Computed values

Crystal  Space group  System  Theory  Remark  Result
TiN  Fm-3m  randomly placed Si atoms on Ti sites, 12.0 per 100 lattice sites, or 24% of the Ti sites  GGA-PBEsol  -  root-mean-square displacement of the atoms from their lattice sites 0.15 Å; largest principal strain against the perfect crystal at equal volume (in any cell, uncertain by up to 2 points) 0.4 %
CaSi2  R-3m  randomly located calcium vacancy defects (V_Ca), 6.1 defects per 100 lattice sites, i.e. 18% of the Ca sublattice  GGA-PBEsol  -  root-mean-square displacement of the atoms from their lattice sites 0.09 Å; largest principal strain against the perfect crystal at equal volume (in any cell, uncertain by up to 2 points) 1.2 %
TiSi2  Fddd  Ti randomly substituted for Si, 11.9 defects per 100 lattice sites, i.e. 18% of the Si sublattice  GGA-PBEsol  a cell changed shape, which a film might not allow  root-mean-square displacement of the atoms from their lattice sites 0.19 Å; largest principal strain against the perfect crystal at equal volume (in any cell, uncertain by up to 2 points) 3.4 %
CoSi2  Fm-3m  Si randomly substituted for Co, 5.8 defects per 100 lattice sites, i.e. 17% of the Co sublattice  GGA-PBEsol  -  root-mean-square displacement of the atoms from their lattice sites 0.11 Å; largest principal strain against the perfect crystal at equal volume (in any cell, uncertain by up to 2 points) 1.0 %
CuAl2  I4/mcm  randomly placed Cu atoms on Al sites, 6.2 per 100 lattice sites, or 9% of the Al sites  GGA-PBEsol  -  root-mean-square displacement of the atoms from their lattice sites 0.08 Å; largest principal strain against the perfect crystal at equal volume (in any cell, uncertain by up to 2 points) 2.8 %
Al4Ca  I4/mmm  randomly located aluminum vacancy defects (V_Al), 6.0 defects per 100 lattice sites, i.e. 8% of the Al sublattice  GGA-PBEsol  the lattice partly rebuilt itself on relaxing; a cell changed shape, which a film might not allow  root-mean-square displacement of the atoms from their lattice sites 0.52 Å; largest principal strain against the perfect crystal at equal volume (in any cell, uncertain by up to 2 points) 3.9 %
Ti  P6_3/mmc  Si randomly substituted for Ti, c = 3.1/100 per lattice site  GGA-PBEsol  -  root-mean-square displacement of the atoms from their lattice sites 0.07 Å; largest principal strain against the perfect crystal at equal volume (in any cell, uncertain by up to 2 points) 0.4 %
Ni2Al3  P-3m1  randomly located oxygen interstitial defects (O_i), concentration of 12.0 per 100 lattice sites, initially placed at the site identified by a DFT search  GGA-PBEsol  the interstitials may not be on their most stable site; many interstitials left their starting site; not fully relaxed  root-mean-square displacement of the atoms from their lattice sites 0.22 Å; largest principal strain against the perfect crystal at equal volume (in any cell, uncertain by up to 2 points) 2.7 %; mean number of Al neighbors of an interstitial 3; mean number of Ni neighbors of an interstitial 1
NiSi  Pnma  Si randomly substituted for Ni, 3.1 defects per 100 lattice sites, i.e. 6% of the Ni sublattice  GGA-PBEsol  a cell changed shape, which a film might not allow  root-mean-square displacement of the atoms from their lattice sites 0.10 Å; largest principal strain against the perfect crystal at equal volume (in any cell, uncertain by up to 2 points) 3.1 %
Ir  Fm-3m  randomly located nitrogen interstitial defects (N_i), c = 5.8/100 per lattice site  GGA-PBEsol  -  root-mean-square displacement of the atoms from their lattice sites 0.13 Å; largest principal strain against the perfect crystal at equal volume (in any cell, uncertain by up to 2 points) 0.2 %; mean number of Ir neighbors of an interstitial 4
Rh  Fm-3m  randomly located carbon interstitial defects (C_i), c = 2.9/100 per lattice site  GGA-PBEsol  -  root-mean-square displacement of the atoms from their lattice sites 0.05 Å; largest principal strain against the perfect crystal at equal volume (in any cell, uncertain by up to 2 points) 0.1 %; mean number of Rh neighbors of an interstitial 6
Al3Hf  I4/mmm  Hf randomly substituted for Al, 6.2 point defects per 100 sites of the D0₂₂ lattice, corresponding to 8% of the aluminum sites  GGA-PBEsol  -  root-mean-square displacement of the atoms from their lattice sites 0.07 Å; largest principal strain against the perfect crystal at equal volume (in any cell, uncertain by up to 2 points) 1.3 %
Al3Ni  Pnma  randomly placed Ni vacancies, 6.2 per 100 lattice sites, or 25% of the Ni sites  GGA-PBEsol  -  root-mean-square displacement of the atoms from their lattice sites 0.10 Å; largest principal strain against the perfect crystal at equal volume (in any cell, uncertain by up to 2 points) 1.5 %
MoSi2  I4/mmm  Mo randomly substituted for Si, 5.8 defects per 100 lattice sites, i.e. 9% of the Si sublattice  GGA-PBEsol  -  root-mean-square displacement of the atoms from their lattice sites 0.13 Å; largest principal strain against the perfect crystal at equal volume (in any cell, uncertain by up to 2 points) 1.3 %
Al3Zr  I4/mmm  chemical (antisite) disorder, tetragonal D0_23, chemical long-range order 0.74 (ordered: 1, random: 0)  GGA-PBEsol  -  root-mean-square displacement of the atoms from their lattice sites 0.13 Å; largest principal strain against the perfect crystal at equal volume (in any cell, uncertain by up to 2 points) 1.5 %
TaN  Fm-3m  Cl randomly substituted for N, 5.8 defects per 100 lattice sites, i.e. 12% of the N sublattice  GGA-PBEsol  the perfect host distorts too; part may come from the host's own distortion; the lattice partly rebuilt itself on relaxing; a cell changed shape, which a film might not allow  root-mean-square displacement of the atoms from their lattice sites 0.44 Å; largest principal strain against the perfect crystal at equal volume (in any cell, uncertain by up to 2 points) 11.0 %
Mo3Al  Pm-3n  chemical (antisite) disorder, long-range order parameter S = 0.50, with 1 fully ordered and 0 fully disordered  GGA-PBEsol  -  root-mean-square displacement of the atoms from their lattice sites 0.05 Å; largest principal strain against the perfect crystal at equal volume (in any cell, uncertain by up to 2 points) 0.3 %
Mo3Si  Pm-3n  randomly located silicon vacancy defects (V_Si), 6.2 defects per 100 lattice sites, i.e. 25% of the Si sublattice  GGA-PBEsol  -  root-mean-square displacement of the atoms from their lattice sites 0.04 Å; largest principal strain against the perfect crystal at equal volume (in any cell, uncertain by up to 2 points) 0.1 %
Al5Mo  R-3c  chemical (antisite) disorder, long-range order parameter S = 0.74, with 1 fully ordered and 0 fully disordered  GGA-PBEsol  -  root-mean-square displacement of the atoms from their lattice sites 0.11 Å; largest principal strain against the perfect crystal at equal volume (in any cell, uncertain by up to 2 points) 2.4 %
RhSi  P213  randomly placed Rh atoms on Si sites, 6.2 per 100 lattice sites, or 12% of the Si sites  GGA-PBEsol  -  root-mean-square displacement of the atoms from their lattice sites 0.20 Å; largest principal strain against the perfect crystal at equal volume (in any cell, uncertain by up to 2 points) 1.5 %
ZrN  Fm-3m  H randomly substituted for N, 2.9 defects per 100 lattice sites, i.e. 6% of the N sublattice  GGA-PBEsol  -  root-mean-square displacement of the atoms from their lattice sites 0.02 Å; largest principal strain against the perfect crystal at equal volume (in any cell, uncertain by up to 2 points) 0.2 %
Ta  Im-3m  randomly located carbon interstitial defects (C_i), c = 3.0/100 per lattice site  GGA-PBEsol  -  root-mean-square displacement of the atoms from their lattice sites 0.13 Å; largest principal strain against the perfect crystal at equal volume (in any cell, uncertain by up to 2 points) 0.8 %; mean number of Ta neighbors of an interstitial 6
W  Im-3m  randomly located oxygen interstitial defects (O_i), c = 6.0/100 per lattice site  GGA-PBEsol  -  root-mean-square displacement of the atoms from their lattice sites 0.12 Å; largest principal strain against the perfect crystal at equal volume (in any cell, uncertain by up to 2 points) 0.7 %; mean number of W neighbors of an interstitial 4.1
RhAl  Pm-3m  chemical (antisite) disorder, long-range order parameter S = 0.75, with 1 fully ordered and 0 fully disordered  GGA-PBEsol  -  root-mean-square displacement of the atoms from their lattice sites 0.20 Å; largest principal strain against the perfect crystal at equal volume (in any cell, uncertain by up to 2 points) 2.0 %
RuAl  Pm-3m  S randomly substituted for Al, 2.8 defects per 100 lattice sites, i.e. 6% of the Al sublattice  GGA-PBEsol  -  root-mean-square displacement of the atoms from their lattice sites 0.08 Å; largest principal strain against the perfect crystal at equal volume (in any cell, uncertain by up to 2 points) 0.2 %
WSi2  I4/mmm  randomly placed W vacancies, 5.8 per 100 lattice sites, or 17% of the W sites  GGA-PBEsol  -  root-mean-square displacement of the atoms from their lattice sites 0.09 Å; largest principal strain against the perfect crystal at equal volume (in any cell, uncertain by up to 2 points) 1.0 %
NiAl  Pm-3m  Ni randomly substituted for Al, 6.1 defects per 100 lattice sites, i.e. 12% of the Al sublattice  GGA-PBEsol  -  root-mean-square displacement of the atoms from their lattice sites 0.06 Å; largest principal strain against the perfect crystal at equal volume (in any cell, uncertain by up to 2 points) 0.9 %
Al3Sc  Pm-3m  randomly located nitrogen interstitial defects (N_i), c = 2.9/100 per lattice site  GGA-PBEsol  -  root-mean-square displacement of the atoms from their lattice sites 0.04 Å; largest principal strain against the perfect crystal at equal volume (in any cell, uncertain by up to 2 points) 0.4 %; mean number of Al neighbors of an interstitial 4; mean number of Sc neighbors of an interstitial 2
Mo2N  I4_1/amd  Cl randomly substituted for N, 3.1 defects per 100 lattice sites, i.e. 9% of the N sublattice  GGA-PBEsol  the perfect host distorts too; even the perfect host changes shape in PBEsol, so it may not keep this structure; not fully relaxed  root-mean-square displacement of the atoms from their lattice sites 0.18 Å; largest principal strain against the perfect crystal at equal volume (in any cell, uncertain by up to 2 points) 0.5 %
TaC  Fm-3m  randomly placed C vacancies, 2.9 per 100 lattice sites, or 6% of the C sites  GGA-PBEsol  -  root-mean-square displacement of the atoms from their lattice sites 0.03 Å; largest principal strain against the perfect crystal at equal volume (in any cell, uncertain by up to 2 points) 0.1 %
CoSi  P213  randomly placed interstitial N atoms, 6.2 per 100 lattice sites  GGA-PBEsol  -  root-mean-square displacement of the atoms from their lattice sites 0.18 Å; largest principal strain against the perfect crystal at equal volume (in any cell, uncertain by up to 2 points) 1.1 %; mean number of Si neighbors of an interstitial 2.1; mean number of Co neighbors of an interstitial 2.5
Ru  P63/mmc  randomly placed Si atoms on Ru sites, 12.0 per 100 lattice sites  GGA-PBEsol  -  root-mean-square displacement of the atoms from their lattice sites 0.08 Å; largest principal strain against the perfect crystal at equal volume (in any cell, uncertain by up to 2 points) 0.5 %